crystal & space group & system & method & result \\
\hline
OsGa$_2$ & Fddd, orthorhombic & - & PET-OMAD-S (machine-learned potential) & bulk modulus K 181 GPa \\
BaLuP$_2$O$_8$ & P-3m1, trigonal & at 2 GPa & PBEsol & N(E) within ~0.4 eV of E$_F$ 0.746 states/eV per atom \\
Co$_7$Ag & Fm-3m, cubic & - & PBEsol & lowest optical phonon frequency at Γ (imaginary shown as negative) 91.73 cm-1 \\
CaIn$_2$Te$_4$ & I422, tetragonal & -3% biaxial strain in the (001) plane & HSE06 & theoretical E$_g$ 1.4 eV \\